r²SCAN gives Nb12AuSn3 (space group Pmmm) a bulk resistivity times mean free path along the axis where the product is largest of 22.7 ×10⁻¹⁶ Ω m² and a spin polarization of the current of -2 %.

r²SCAN predicts that tetragonal SrCuAs₂ (space group P4/nmm, tetragonal) has an average Bader volume per Sr atom of 18.9 Å^3, an average Bader volume per Cu atom of 13.5 Å^3 and an average Bader volume per As atom of 27.1 Å^3.

r²SCAN+rVV10 predicts that triclinic K₂AgCeCl₈ (space group P1̄, triclinic) has a conduction-band effective mass along the [101] axis of 20 mₑ.

r²SCAN gives Ti3Co2Ir (space group P4/mmm) an absolute value of the spin moment μ_S at the Co site (SOC included) of 1.51 μB and a total m_s (with SOC) of 2.52 μB per formula unit.